First-principles data

the reaction Ru(PhEt)(chd)* → Ru(chd)* + PhEt* on Ru(10-15) precovered with 1.2 PhEt per nm² (1.69 nm² cell, PhEt: ethylbenzene, chd: 1,3-cyclohexadiene) was studied in RPBE//rev-vdW-DF2 (remark: the saddle has no imaginary mode on a rigid slab), where its apparent activation barrier, referenced to the gas-phase reactant equals -1.43 eV.
Within rev-vdW-DF2, the bond-breaking step H2O2* → OOH* + hydrogen adatom on molybdenum (110) with a preadsorbed CH2CHCH2 density of 2.7 nm⁻² (slab area 1.12 × 10⁻¹⁴ cm² per cell) (remark: this method missed its lab check on clean surfaces' barriers; only an estimate, as no saddle converged; a reactant or product has no intact minimum) is found to have an apparent activation barrier, referenced to the gas-phase reactant of -0.46 eV.
the reaction CH3CH(CH3)OH* → CH3CH(CH2)OH* + H* on Rh(111) precovered with 1.9 (EtCp) per nm² (1.57 nm² cell) was studied in RPBE//rev-vdW-DF2 (remark: any barrier to entering the layer is left out), where its apparent activation barrier, referenced to the gas-phase reactant equals 1.08 eV.
the reaction CH3CH2I* → CH2CH2I* + H* on Ir(111) precovered with 1.9 hfac per nm² (1.61 nm² cell, hfac: hexafluoroacetylacetonate) was studied in RPBE//rev-vdW-DF2 (remark: any barrier to entering the layer is left out), where its apparent activation barrier, referenced to the gas-phase reactant equals 1.27 eV.